Computed values

GGA-PBEsol predicts that the (21-30) surface plane of breithauptite (nickel monoantimonide) (NSP calculation) has an electron work function of 4.5 eV.
r²SCAN predicts that Cu2FeGaO4 (space group P2/m) has a ΔHf of -1.4 eV/atom.
r²SCAN predicts that the Ca2HfSiO6(001) surface (space group P2_1/c) has a surface energy of 1.4 J/m2.
r²SCAN predicts that Ba2SrMgSi2O8 (space group P-3m1) has a volume per atom of 14 Å³ per atom.